Computed values

trigonal ordered CdPbS0.5Se1.5 in No. 156 | PBEsol | calculated E_gap 0.9 eV
monoclinic Sn2O3 (tin sesquioxide) in No. 14 | r2SCAN | calculated E_gap 1.6 eV
monoclinic Zr2HfS2Se2Te2 in No. 8, under biaxial strain of +2.4% in the (001) plane | HISS (remark: doubtful) | calculated E_gap 0.4 eV
orthorhombic ordered Ga0.625Al0.375Sb0.5As0.5 in No. 38, +3% [100] uniaxial strain, lateral dimensions fixed | B1WC | calculated E_gap 0.7 eV